Relaxed structures from a DFT study of the reaction AlCl3* → AlCl2* + Cl* on Al/Rh-terminated RhAl(110) precovered with 3.0 PF3 per nm²

They can include metastable forms and reference structures, such as a clean host or a free molecule. Learned potentials proposed many of the starting structures, and made any amorphous part.

A slab (Al32F9P3Rh32), relaxed in rev-vdW-DF2 with the first 32 atoms held:
76
Lattice="10.3569 0 0 -3.4523 9.7646 0 0 0 22.5" pbc="T T F"
Rh 0.863 1.221 6
Al 3.452 1.221 6
Rh 6.042 1.221 6
Al 8.631 1.221 6
Al 0 3.662 6
Rh 2.589 3.662 6
Al 5.178 3.662 6
Rh 7.768 3.662 6
Rh -0.863 6.103 6
Al 1.726 6.103 6
Rh 4.315 6.103 6
Al 6.905 6.103 6
Al -1.726 8.544 6
Rh 0.863 8.544 6
Al 3.452 8.544 6
Rh 6.042 8.544 6
Al 0 0 8.114
Rh 2.589 0 8.114
Al 5.178 0 8.114
Rh 7.768 0 8.114
Rh -0.863 2.441 8.114
Al 1.726 2.441 8.114
Rh 4.315 2.441 8.114
Al 6.905 2.441 8.114
Al -1.726 4.882 8.114
Rh 0.863 4.882 8.114
Al 3.452 4.882 8.114
Rh 6.042 4.882 8.114
Rh -2.589 7.324 8.114
Al 0 7.324 8.114
Rh 2.589 7.324 8.114
Al 5.179 7.324 8.114
Rh 0.862 1.224 10.172
Al 3.456 1.212 10.234
Rh 6.083 1.188 10.214
Al 8.643 1.242 10.242
Al 5.165 3.646 10.244
Al -0.004 3.661 10.237
Rh 2.584 3.658 10.173
Rh 7.723 3.696 10.212
Rh -0.862 6.103 10.176
Al 1.717 6.087 10.243
Rh 4.314 6.103 10.241
Al 6.908 6.123 10.243
Al -1.722 8.55 10.232
Rh 0.909 8.51 10.214
Rh 6.003 8.577 10.212
Al 3.453 8.541 10.284
Rh 2.603 0.004 12.232
Rh 4.307 2.423 12.24
Rh -0.86 2.46 12.232
Rh 0.855 4.872 12.243
Rh 7.763 7.333 12.234
Al 6.884 2.454 12.339
Al 3.43 4.817 12.336
Al 0.074 0.015 12.381
Al 5.143 0.006 12.437
Al -1.699 4.896 12.408
Al -0.052 7.342 12.385
Al 5.197 7.345 12.373
Rh 7.798 0.046 12.481
Al 1.722 2.421 12.476
Rh 6.029 4.894 12.457
Rh 2.576 7.272 12.472
P 8.1 0.321 14.638
P 6.023 4.818 14.636
P 2.274 7.002 14.628
F 8.783 1.624 15.218
F 1.741 5.638 15.228
F 6.929 3.765 15.397
F 4.676 4.495 15.402
F 1.279 7.952 15.409
F 5.532 9.05 15.441
F 6.443 6.083 15.48
F 6.841 0.323 15.596
F 3.508 7.161 15.605
